- η-Ti3Cu3O: r2SCAN magnetic moment per atom 0.19 μB per atom
- NbCoRhIn (F-43m): r2SCAN magnetic moment per atom 0.50 μB per atom
- Mn3F10 (P-1): r²SCAN+U magnetic moment per atom 0.00 μB per atom
- Na2Pd2USe4 (C2/m): r2SCAN magnetic moment per atom 0.00 μB per atom
- K4CePu3O12 (P-1): r2SCAN magnetic moment per atom 0.10 μB per atom
- C7H8MnO7 (P3221): r²SCAN+rVV10 magnetic moment per atom 0.00 μB per atom
- NiIr3 (C2/m): r2SCAN magnetic moment per atom 0.25 μB per atom
- Ti4V2Ga3 (C2/m): r2SCAN magnetic moment per atom 0.00 μB per atom